Computed values

1. BiSbSeTe₂ [No. 8], -0.8% strain applied along the [100] axis: r2SCAN+D3(BJ) lattice constant a 20.50 Å, lattice constant b 4.260 Å, lattice constant c 7.380 Å, density 6.912 g/cm³, mean distance to the nearest neighbour 2.923 Å, shortest distance from Se to its first shell of neighbours 2.712 Å
2. Co₃CsF₁₀ [No. 28]: PBE+U lattice constant a 7.760 Å, lattice constant b 6.800 Å, lattice constant c 7.138 Å
3. Sn3GeSi2N8 [Pm], +0.75% biaxial strain in the (100) plane: DFT-r2SCAN lattice constant a 8.118 Å, lattice constant b 3.198 Å, lattice constant c 8.406 Å, density 5.202 g/cm³, mean distance to the nearest neighbour 1.844 Å, shortest distance from Ge to its first shell of neighbours 1.830 Å
4. Ti₃NbSi₂Ge₂ [No. 47], -1% strain applied along the [001] axis: DFT-r2SCAN lattice constant a 3.650 Å, lattice constant b 4.599 Å, lattice constant c 7.406 Å, density 5.848 g/cm³, mean distance to the nearest neighbour 2.593 Å, shortest distance from Ti to its first shell of neighbours 2.576 Å
5. rock-salt SnTe [No. 225], at a pressure of 3 GPa: DFT-r2SCAN lattice constant a 6.245 Å, density 6.718 g/cm³, mean distance to the nearest neighbour 3.122 Å, shortest distance from Sn to its first shell of neighbours 3.122 Å, longest distance from Sn to its first shell of neighbours 3.122 Å, change in volume -5.821 %; vs experiment: SnTe (NaCl structure, Fm-3m) at ambient pressure: density = 6.51 g/cm³; SnTe (cubic, Fm-3m) at ambient pressure: a = 6.298 Å
6. TiO₂ [No. 137]: DFT-PBEsol lattice constant a 3.366 Å, lattice constant c 5.120 Å, density 4.572 g/cm³, mean distance to the nearest neighbour 1.891 Å, shortest distance from Ti to its first shell of neighbours 1.891 Å, longest distance from Ti to its first shell of neighbours 1.891 Å; vs experiment: TiO2 (rutile, P42/mnm): density = 4.17 g/cm³
7. LuCaBaAsO₆ [No. 216]: DFT-PBE lattice constant a 8.073 Å, density 6.606 g/cm³, mean distance to the nearest neighbour 2.098 Å
8. NiBa₂Si₂O₇ [No. 18]: PBE+U lattice constant a 8.218 Å, lattice constant b 8.395 Å, lattice constant c 5.425 Å
9. Hf₅CN₄ [No. 166], biaxial ε_∥ = +2%, (0001) plane: DFT-PBEsol lattice constant a 3.261 Å, lattice constant c 38.45 Å, density 13.52 g/cm³, mean distance to the nearest neighbour 2.267 Å, shortest distance from N to its first shell of neighbours 2.261 Å, longest distance from N to its first shell of neighbours 2.314 Å
10. Mg2CrNO6 [Cmcm]: PBE+U lattice constant a 7.881 Å, lattice constant b 11.59 Å, lattice constant c 5.059 Å
11. Ni₈Ta₆Be₁₅ [No. 225]: DFT-PBE lattice constant a 10.68 Å; vs experiment: a = 10.68 Å (G phase, Mg6Cu16Si7 type)
12. CoPt7Ni6 [C2/m], +1% uniaxial strain along [001]: DFT (LDA) lattice constant a 8.015 Å, lattice constant b 3.747 Å, lattice constant c 11.96 Å, density 16.73 g/cm³, mean distance to the nearest neighbour 2.572 Å, shortest distance from Ni to its first shell of neighbours 2.569 Å